DFT results

Within RPBE//r2SCAN+rVV10, an initially bare amorphous HfO2 slab with 2.5 O/nm² removed and 2 F added in place of each (1.20 nm² supercell) (remark: a rebuilt layer, which a real surface needn't reach; one patch of a glass that a learned potential made) is found to have a shift of the vacuum level from the unmodified surface (against the potential deep in the slab) of 0.17 eV. hydroxylated rutile SnO2(110), with 4.7 terminal OH and 4.7 bridging OH per nm², after adsorbing 3.1 HF per nm² (1.29 nm² supercell) was studied in rev-vdW-DF2//r2SCAN+rVV10 (remark: sensitive to the slab's thickness), where its shift of the vacuum level from the unmodified surface (against the potential deep in the slab) equals -0.09 eV. the surface obtained from bare rutile TiO2(110) by removing 2.6 O per nm² and incorporating 2 Br for every O lost (1.15 nm² supercell) was studied in r2SCAN+rVV10 (remark: a rebuilt layer, which a real surface needn't reach; sensitive to the slab's thickness), where its shift of the vacuum level from the unmodified surface (against the potential deep in the slab) equals 0.78 eV. hydroxylated β-Ga2O3(010) (initially 5.8 terminal and 5.8 bridging OH/nm²) with 8.7 OH/nm² replaced by Cl (1.37 nm² supercell) was studied in HSE06//r2SCAN+rVV10 (remark: a rebuilt layer, which a real surface needn't reach), where its shift of the vacuum level from the unmodified surface (against the potential deep in the slab) equals 1.70 eV. Within rev-vdW-DF2//r2SCAN+rVV10, the AlN (0001) face bearing NH3 on one in four first-layer Al atoms and NH2 on all the others, once Br has displaced 9.0 NH2/nm² (1.00 nm² supercell) (remark: a rebuilt layer, which a real surface needn't reach; the polar slab has an unscreened field) is found to have a shift of the vacuum level from the unmodified surface (against the potential deep in the slab) of 2.40 eV. Within RPBE//r2SCAN+rVV10, the originally bare (0001) face of alpha-Al2O3 after uptake of 2.9 HF molecules per square nanometer (1.37 nm² supercell) is found to have a shift of the vacuum level from the unmodified surface (against the potential deep in the slab) of 2.18 eV. Within r2SCAN+rVV10, MgO(111) (hydroxylated, initial bridging OH: 13.1 nm⁻², OH replaced by Cl: 6.6 nm⁻²) (0.92 nm² supercell) is found to have a shift of the vacuum level from the unmodified surface (against the potential deep in the slab) of 3.70 eV. Within r2SCAN+rVV10, initially clean Si(100)-p(2×2) with buckled dimers after adsorption of 3.4 H atoms per nm² (1.18 nm² supercell) (remark: this method missed its lab check on level shifts) is found to have a shift of the vacuum level from the unmodified surface (against the potential deep in the slab) of -0.21 eV.